DFT results

formula & case & theory & remark & result \\
\hline
substrate-free HfO₂ film 6 cation layers thick, cut parallel to the (100) plane of the antipolar Pbca crystal & indexed on a 10.0 × 5.2 × 5.0 Å cell, at -3% biaxial strain, bare & r2SCAN+rVV10 & not checked against measurements; it may have no barrier to the lower form; only metastable & effective coordination number in cation layer 1 (counted from the surface, mean of both faces) 5.0; effective coordination number in cation layer 2 (counted from the surface, mean of both faces) 6.0; effective coordination number in cation layer 3 (counted from the surface, mean of both faces) 6.9 \\
a free-standing (001) film of 12 cation layers cut from monoclinic (P21/c) ZrO2 & bare & r2SCAN+rVV10 & not checked against measurements & effective coordination number in cation layer 1 (counted from the surface, mean of both faces) 4.9; effective coordination number in cation layer 2 (counted from the surface, mean of both faces) 6.3; effective coordination number in cation layer 3 (counted from the surface, mean of both faces) 6.6; effective coordination number in cation layer 4 (counted from the surface, mean of both faces) 6.7; effective coordination number in cation layer 5 (counted from the surface, mean of both faces) 6.7; effective coordination number in cation layer 6 (counted from the surface, mean of both faces) 6.7 \\